Zr₂HfSc₆N₆ (P3̄1m)
functional: r²SCAN+rVV10
magnetic moment: 0.00 μB/atom

CaSrBaH₂S₂ (I4mm)
functional: r²SCAN+U ΔSCF, scaled to measurement
remark: in a strongly distorted host
estimated lowest 4f→5d absorption energy of Ce³⁺: 2.34 eV

Ca4InO (Cmcm), (010) surface
functional: RPBE
remark: on (010), next to Ca and In
RPBE dissociative adsorption energy of N₂ (adjacent fragments): -0.66 eV

Ti4Be2C5 (P-3m1)
functional: r2SCAN meta-GGA
magnetic moment: 0.00 μB/atom